DFT results

cubic Y2O3 (Ia-3), Al on Y's site next to Ge on Y's site, charge 0, spin 1/2, on the Y site with 6 O at a mean 2.28 Å and the Y site with 6 O at a mean 2.28 Å, about C1 symmetry, nucleus: Y with 6 O at 2.25 to 2.37 Å, 3.79 Å from the atom with the most spin by DD-PBE0 on HSE06 geometries (remark: this charge is never the stable one; the isotropic part lacks core polarization) → isotropic HFCC of ⁸⁹Y -6.99 MHz, ⁸⁹Y dipolar hyperfine coupling constant T (A∥ = A_iso + 2T) -0.78 MHz